LDA run on γ-titanium aluminide, Na_Ti, site fraction 1/16 (remark: doubtful: it includes the strain energy of another functional's geometry) finished: substitutional energy = 2.2 eV